Computed values

At the CCSD(T)//ωB97X-D3(BJ) level, the gas-phase dissociative ionization e⁻ + AlF3(py) → AlF3 + pyridine⁺ + 2 e⁻ (py: pyridine) (remark: not checked against measurements) shows a thermochemical threshold energy at 0 K of 11.03 eV. According to rev-vdW-DF2, Mo(cyclo[CCHCHCHCHCH])* ⟶ Mo* + cyclo[CCHCHCHCHCH]* over molybdenum(321) with a preadsorbed C density of 7.2 nm⁻² (1.11 nm² cell) (remark: this method puts whole depositions too far uphill; the surface itself rearranges; the layer rearranges into a higher form than its reference, and a lower one may exist) has a reaction energy (each species adsorbed separately) of 0.09 eV. According to r2SCAN ΔSCF on r2SCAN+rVV10 geometries, an N atom (bonded to 2 H and C) of intact adsorbed aniline on bare Pt(111) (coverage 0.94 per nm²) (remark: its lab check passed, but had no case like this) has a core-level N 1s binding energy (from the Fermi level, calibrated to one measured line) of 399.33 eV. According to harmonic transition-state theory on RPBE//rev-vdW-DF2, COOH* → CO* + OH* on the Si-terminated HfSi(210) surface (b < c < a) has a log10 of the forward rate constant in s⁻¹ (200 °C) of 11.3, a log10 of the forward rate constant in s⁻¹ (300 °C) of 11.7, a log10 of the forward rate constant in s⁻¹ (400 °C) of 11.9 and a log10 of the backward rate constant in s⁻¹ (300 °C, per site at unit coverages) of -0.7. According to PBEsol on r2SCAN geometries, an N vacancy (in the electrode's outer plane; nearest its centre are Ta at 1.8 Å, Ta at 2.2 Å and Ta at 2.2 Å) in a stack of TaN(001)/a-Al2O3/TaN(001) stack with 4.8 extra O atoms per nm² (remark: atoms' shifts narrowly missed their lab check; one small model of the interface; the stack has a lower, rebuilt form) has an initial-state O 1s binding-energy shift caused by the defect (one atom 3.0 Å from the defect's centre) of 0.10 eV, an initial-state N 1s binding-energy shift caused by the defect (one atom 3.0 Å from the defect's centre) of -0.13 eV, an initial-state N 1s binding-energy shift caused by the defect (mean over 2 atoms 3.1 Å from the defect's centre, the 4th highest in value of 4 sorts there) of -0.23 eV, an initial-state N 1s binding-energy shift caused by the defect (one atom 3.1 Å from the defect's centre, the 3rd highest in value of 4 sorts there) of -0.17 eV, an initial-state N 1s binding-energy shift caused by the defect (mean over 2 atoms 3.1 Å from the defect's centre, the 2nd highest in value of 4 sorts there) of -0.01 eV and an initial-state N 1s binding-energy shift caused by the defect (one atom 3.1 Å from the defect's centre, the highest in value of 4 sorts there) of 0.20 eV. At the DD-RSH-CAM level, a Ta interstitial (Ta_i) in MgZn3Se4 (magnesium zinc selenide) [No. 215] (an ordered alloy) (remark: a lower state may be missing; spin-orbit coupling matters here, and is left out; less sure for a partly filled d or f shell; a charge may not be stable; an unsure finite-size correction; this method missed its lab check) shows a transition level above valence band (+5/+3) of 0.04 eV and a transition level below conduction band (+5/+3) of 3.33 eV. According to r2SCAN+rVV10, the reaction Cr(CO)6 → Cr(CO)5* + CO (neutral ligand's displacement) on α-cristobalite SiO2(101) with 4.9 single silanols per nm² (1.63 nm² cell) (remark: not checked against measurements) has an activation barrier (from the adsorbed state) of 1.68 eV, a transition-state energy (relative to the separated reactants) of 1.14 eV, a reverse barrier (from the adsorbed products) of 0.59 eV and an overall barrier (largest rise from any state to a later one, desorption included) of 1.68 eV. At the rev-vdW-DF2//r2SCAN+rVV10 level, hexafluorobutadiene adsorbed on chlorinated rutile TiO2(110), with 2.6 terminal Cl and 2.6 bridging Cl per nm² (coverage 0.87 per nm², intact) (remark: not checked against measurements; depends on the slab's thickness) shows an adsorption energy (negative if bound) of -0.74 eV. At the r2SCAN with HSE06 band edges level, a N interstitial (N_i) in hafnon (HfSiO4) (remark: a lower state may be missing; such peaks were too low in GaN) shows an emission peak if radiative (electron capture at charge 0) of 2.62 eV. According to DD-RSH-CAM, a K interstitial (K_i) in Y3Al5O12 garnet has a distance from the K atom to its nearest neighbour, O (charge +1) of 2.19 Å and a distance from the K atom to its nearest neighbour, O (charge 0) of 2.18 Å. According to ωB97M-V//ωB97X-D3(BJ), the gas-phase oxidative addition Ru(C2H5)Cp(CO) + PH3 → RuH(C2H5)(PH2)Cp(CO) (remark: this method missed its lab check on activation energies) has an activation enthalpy at 298 K (from separated reactants, singlet path) of 5.3 kJ/mol. According to TASK on r2SCAN geometries, InGaZnO4 (R3m) with Lu on 6.25% of the In sites (7.7×10²⁰ cm⁻³) (crystal with Ga and Zn in separate layers, periodic array of neutral dopants, at the undoped r2SCAN lattice, no spin-orbit coupling) (remark: not checked against measurements) has a number of free carriers per dopant in the host's bands of 0.00.